Computed values

| crystal | space group | functional | remark | energy of mixing ΔE_mix (reference states: Sr2AlNbO6 and Sr2AlTaO6, both in space group P4/mmm) [meV atom⁻¹] |
|---|---|---|---|---|
| ordered Sr2AlTa0.5Nb0.5O6 | I4/mmm | SevenNet-0 (machine-learned potential) | doubtful: the cell and its end members may not have kept one structure | 0.241 |